{"formula": "majindeite (Mg₂Mo₃O₈)", "case": "Sr substituting for Mo, on 1 of 6 sublattice sites", "xc": "DFT-HSE06", "remark": "doubtful: the cells may differ in a second way, such as a distortion that only some of them made, so their differences needn't come from the stated change", "calculated widest gap near the Fermi level [eV]": 1.305, "calculated gap between filled and empty levels [eV]": 1.305}
{"formula": "Zn5Se3Te2", "sg": "R3m", "case": "(11-20) surface, 6.2 Å film", "xc": "DFT-r2SCAN", "electron affinity [eV]": 3.5}
{"formula": "ScTi2Ga4", "sg": "I4/mmm", "case": "(101) surface, 12.5 Å film", "xc": "BEEF-vdW", "density of states within about 0.2 eV of the Fermi level [states/eV per atom]": 0.969}
{"formula": "Hf2CuSi4", "sg": "Cmcm", "case": "(001) surface, 9.1 Å film", "xc": "DFT-r2SCAN", "density of states within about 0.2 eV of the Fermi level [states/eV per atom]": 0.414}
{"formula": "Ag₄Si", "sg": "P4̄2₁c, no. 114", "case": "(001) facet, 8.6-Å-thick slab", "xc": "DFT-PBEsol", "mean distance to the nearest neighbour [Å]": 2.521, "distance between the film's outermost nuclei [Å]": 7.026, "shortest distance between two atoms [Å]": 2.488}
{"formula": "Pt₆SiY₂", "sg": "C2/m, no. 12", "xc": "DFT-HSE06", "calculated band gap [eV]": 0.0}
{"formula": "ordered MoS₀.₅Se₀.₅Te", "case": "Bi substituting for Se in a sheet, on 1 of 6 sublattice sites", "xc": "HSE12", "net spin moment of the cell [μB]": 1, "largest spin moment on one atom [μB]": 0.491}
{"formula": "AlN₃Sc₂", "sg": "P2₁/m, no. 11", "case": "(100) facet, 16.0-Å-thick slab", "xc": "MS0", "work function [eV]": 3.4}
{"formula": "CoF₆LiMgNa", "sg": "R3, no. 146", "xc": "CAM-B3LYP", "volume [Å³/atom]": 11}
{"formula": "Hg₆Se₃Te₄Zn", "sg": "Cm, no. 8", "case": "neutral Se antisite on the Hg site (site 5 of 6), 42 atoms per supercell, pure elements as reference", "xc": "MS-PBEl", "remark": "doubtful: it includes the strain energy of another functional's geometry", "formation energy [eV]": 1.4}
{"formula": "Ga₃Hf₄V", "sg": "I4/mcm, no. 140", "xc": "DFT-PBEsol", "lowest optical phonon at the zone centre (negative if imaginary) [cm⁻¹]": 43.76}
{"formula": "Ba₅Cr₅O₁₄", "sg": "P3̄m1, no. 164", "case": "W substituting for Cr (site 3 of 3), on 1 of 5 sublattice sites", "xc": "DFT-PBEsol", "remark": "not the ground state", "substitution energy [eV]": 1.0}